Bi2Te2Se (Immm, No. 71) by r²SCAN -> volumetric mass density 7.204 g/cm3, average nearest-neighbour interatomic distance 3.022 Å, unit-cell edge length a 4.271 Å, b lattice parameter 6.314 Å, c lattice constant 12.86 Å, average distance from the Te site to its 4 nearest neighbors 3.129 Å; vs measured: Bi2Te2Se (kawazulite, R-3m): density 7.5 g/cm³
ScNb2Mn3 (P4/mmm), at 2 GPa by r²SCAN (remark: doubtful: the run may have ended in a false, metastable or unconverged electronic or spin state; without LO-TO splitting) -> highest optical phonon frequency at Γ 271 cm^-1
CaAlSbO (P63mc) by SOGGA11 -> calculated bandgap energy 1.30 eV
FeRuRhGe (F-43m, No. 216) by RPA@PBEsol (remark: doubtful: it includes the strain energy of another functional's geometry) -> formation energy -0.33 eV/atom
ScGeTe (P4/nmm, No. 129) by TM -> density of states within about 0.2 eV of the Fermi energy 0.467 states/eV per atom
CsRbNa2S2 (P4mm, No. 99) by vdW-DF2 -> hole effective mass (harmonic mean over directions) 1.415 m0, G_VRH 10.49 GPa, Young's modulus E in the Hill approximation 27.14 GPa, elastic stiffness coefficient c11 40.60 GPa, elastic stiffness coefficient c12 8.59 GPa
ScInAlN3 (P3m1, No. 156) by MS-B86bl -> m_e* 0.54 m0
AuPS2 (Cm, No. 8) by PBEsol+D3(BJ) -> calculated lowest direct band-gap energy E_dir 0.486 eV
Be2CdZn2S5 (R3m, No. 160), +3% biaxial strain in the (11-20) plane, other dimensions held by MACE-MPA-0 (machine-learned potential) -> lowest zone-center optical phonon frequency (negative if imaginary) 43.27 cm^-1
Fe3O4 (Fd-3m, No. 227) by PBEsol (remark: doubtful: the run may have ended in a false, metastable or unconverged electronic or spin state) -> unit-cell edge length a 8.046 Å, volumetric mass density 5.904 g/cm3, average nearest-neighbour interatomic distance 1.909 Å; vs measured: a = 8.394 Å (magnetite, inverse spinel, Fe:O ratio 0.750), density 5.24 g/cm³ (spinel, X-ray density)
Ti4Nb3MoN4 (I4mm, No. 107) by HSEsol -> atomic volume 12.1 Å3/atom
SrLaSi4 (I-4m2) by LDA -> calculated bandgap energy 0.00 eV
Cd2AsI (I-42d) by PBEsol -> atomic volume 32.9 Å3/atom
Mg3ZnGe2O8 (P-3m1, No. 164) by PET-OMat-S+D3(BJ) (machine-learned potential) -> atomic volume 11.1 Å3/atom
ZnAlNO (Pmc21, No. 26) by B3PW91 -> calculated lowest direct band-gap energy E_dir 4.188 eV
Rb2TlInO4 (P2/m, No. 10), +1% biaxial strain in the (010) plane by r²SCAN (remark: without LO-TO splitting) -> highest optical phonon frequency at Γ 460 cm^-1
Ir6Zn3ZrAl2 (Immm, No. 71) by HISS -> calculated bandgap energy 0.00 eV
TaTi2C3 (P4/nmm, No. 129) by PET-OMat-S (machine-learned potential) -> atomic volume 10.6 Å3/atom
La6Sb3Se2S (C2/m), +3% uniaxial strain along [010] by CHGNet 0.3.0 (machine-learned potential) -> atomic volume 31.7 Å3/atom
LaCu2Ni3 (P6/mmm, No. 191) by optB86b-vdW -> formation energy -0.27 eV/atom; vs measured: formation enthalpy -128.3 kJ/mol (298 K)
alpha-Sn (Fd-3m, No. 227), +2% biaxial strain in the (111) plane, other dimensions held by LDA -> density of states within about 0.2 eV of the Fermi energy 0.111 states/eV per atom
LaLu3N2Se2F2 (Cm, No. 8), +0.5% biaxial strain in the (010) plane by r²SCAN (remark: without LO-TO splitting) -> highest optical phonon frequency at Γ 595 cm^-1
BaAlInO4 (P63, No. 173) by TASK -> m_e* 0.51 m0
hexagonal La2O3 by PET-MAD-S 1.6 (machine-learned potential) -> mean κ_lat (T = 300 K) 3.249 W/m-K, 300 K lattice thermal conductivity (LTC) transverse to the c axis 3.328 W/m-K, c-axis lattice thermal conductivity at 300 K 3.092 W/m-K, average κ_L at 300 K (isotopically pure) 3.250 W/m-K